DFT results

ScIn3Br6 (space group R-3), gap: HSE06, wavelength: 589, thickness: 500 by r2SCAN with independent particles and HSE06's gap, at 589 nm → refractive index at 589 nm, if that lies below the direct gap 2.33, birefringence at 589 nm, if that lies below the direct gap 0.040
CsLuO2 (space group I-42d), gap: HSE06, wavelength: 589, thickness: 500 by r2SCAN with independent particles and HSE06's gap, at 589 nm → refractive index at 589 nm, if that lies below the direct gap 1.81, birefringence at 589 nm, if that lies below the direct gap 0.019
gallium antimonate (space group Cmmm), gap: HSE06, wavelength: 589, thickness: 500 by r2SCAN with independent particles and HSE06's gap, at 589 nm → refractive index at 589 nm, if that lies below the direct gap 1.97, birefringence at 589 nm, if that lies below the direct gap 0.087
BaSbS3 (space group P2_1/c), gap: G0W0, wavelength: 589, thickness: 500 by r2SCAN with independent particles and G0W0's gap, at 589 nm → refractive index at 589 nm, if that lies below the direct gap 2.33, birefringence at 589 nm, if that lies below the direct gap 0.069
TlAu(CN)4 (space group C2/m), gap: own, wavelength: 589, thickness: 500 by r2SCAN with independent particles and r2SCAN's gap, at 589 nm → refractive index at 589 nm, if that lies below the direct gap 1.85, birefringence at 589 nm, if that lies below the direct gap 0.351
Tl2PtBr4 (space group I4/mmm), gap: HSE06, wavelength: 589, thickness: 500 by r2SCAN with independent particles and HSE06's gap, at 589 nm → refractive index at 589 nm, if that lies below the direct gap 2.17, birefringence at 589 nm, if that lies below the direct gap 0.172
calcium diazide (space group Fddd), gap: own, wavelength: 589, thickness: 500 by r2SCAN with independent particles and r2SCAN's gap, at 589 nm → refractive index at 589 nm, if that lies below the direct gap 2.09, birefringence at 589 nm, if that lies below the direct gap 0.858
boron trisulfide (space group P1), gap: G0W0, wavelength: 589, thickness: 500 by r2SCAN with independent particles and G0W0's gap, at 589 nm → refractive index at 589 nm, if that lies below the direct gap 2.11, birefringence at 589 nm, if that lies below the direct gap 0.606
gamma-lithium metaborate, gap: HSE06, wavelength: 589, thickness: 500 by r2SCAN with independent particles and HSE06's gap, at 589 nm → refractive index at 589 nm, if that lies below the direct gap 1.66, birefringence at 589 nm, if that lies below the direct gap 0.010
dolomite-type CaSn(BO3)2, gap: HSE06, wavelength: 589, thickness: 500 by r2SCAN with independent particles and HSE06's gap, at 589 nm → refractive index at 589 nm, if that lies below the direct gap 1.74, birefringence at 589 nm, if that lies below the direct gap 0.078
MgNb2O6 (space group Pbcn), gap: HSE06, wavelength: 589, thickness: 500 by r2SCAN+rVV10 with independent particles and HSE06's gap, at 589 nm → refractive index at 589 nm, if that lies below the direct gap 2.21, birefringence at 589 nm, if that lies below the direct gap 0.112
thallium fluorosilicate (space group Fm-3m), gap: own, wavelength: 589, thickness: 500 by r2SCAN with independent particles and r2SCAN's gap, at 589 nm → refractive index at 589 nm, if that lies below the direct gap 1.71, birefringence at 589 nm, if that lies below the direct gap 0.000